We ran PBE on HfLaBO₅ (space group C2) and found that its magnetic moment is 0.00 μB per atom.

We ran PBE on AgScSe2 (space group R3m) and found that its ρ_calc is 5.33 g/cm³, its decomposition energy (negative if stable) is 11 meV/atom and its cohesive energy per atom is 4.07 eV/atom. Experiment gives AgScSe2 (orthorhombic, AgErSe2 type, P212121) a density of 5.33 g/cm³ (X-ray density).

We ran a test of r2SCAN's magnetic order (no splitting calculated) on TcO₅S (space group C2/c) and found that its HSE06-calculated average altermagnetic (AM) splitting of opposite-spin bands is 0.000 eV.

When Ba₂SiTe₄ (space group P2₁/m) is calculated with HSE06, the computed E_gap is 1.77 eV.

When defect chalcopyrite Ga₂MnS₄ is calculated with PBE, the magnetic moment is 0.00 μB per atom.

When VLiRb₂S₄ (space group Fddd) is calculated with PBE, the ρ_calc is 2.53 g/cm³, the decomposition energy (negative if stable) is -29 meV/atom and the cohesive energy per atom is 3.81 eV/atom.

We ran HSE06 on PbAgF₆ (space group P-1) and found that its computed minimum direct energy gap is 2.77 eV, its ρ_calc is 5.14 g/cm³ and its decomposition energy (negative if stable) is -28 meV/atom.

When FeMn₂Cl₆ (space group P2₁2₁2) is calculated with r2SCAN+U+rVV10, the largest altermagnetic band splitting is 0.39 eV, the average altermagnetic (AM) splitting of opposite-spin bands is 0.087 eV and the altermagnetic (AM) stabilisation energy ΔE = min(E_non-AM) − min(EAM) is 4.9 meV per magnetic atom.

We ran PBE linear response, mean field on MnAuSn (space group F-43m) (transition: Curie) and found that its mean-field Curie temperature from linear-response theory is 897 K.

When CuPt₂Mn (space group P4/mmm) is calculated with r2SCAN, the max. atomic moment is 3.98 μB, the saturation magnetization is 0.00 T, the spin polarization ratio at the Fermi energy (absolute value) is 0.0 % and the energetic preference for ferromagnetism over the lowest-lying alternative ordering is -159 meV per magnetic atom.

When V₄Li₅O₉ (space group P1) is calculated with r2SCAN+U (remark: the magnetic order is undecided), the max. atomic moment is 1.46 μB, the saturation magnetization is 0.00 T and the energetic preference for ferromagnetism over the lowest-lying alternative ordering is -10 meV per magnetic atom.

When CdCu₂La₂ (space group P4/mbm) is calculated with PBE, the mean atomic volume is 24.5 A^3/atom.

We ran PBEsol on Ni2Al2Si (space group P3m1) and found that its mean atomic volume is 12.9 A^3/atom.

We ran HSE06 on PdMgCs₂F₆ (space group I4/mmm) and found that its computed minimum direct energy gap is 3.87 eV.

When Cu2TiAl (space group Fm-3m) is calculated with PBE, the bulk modulus is 136 GPa.

When NiMgO₂ (space group I4₁/amd) is calculated with r2SCAN+U, the max. atomic moment is 1.66 μB, the saturation magnetization is 0.00 T and the energetic preference for ferromagnetism over the lowest-lying alternative ordering is -86 meV per magnetic atom.